{"formula": "F at the Σ3(110) twist GB in bcc Mo", "case": "at interstitial sites, 1.19 atoms nm⁻² of solute", "xc": "DFT (r2SCAN)", "shortest F-Mo distance [Å]": 2.08, "Bader charge of the F solute [e]": -0.83, "expansion normal to the boundary, relative to the clean one [Å]": 0.07}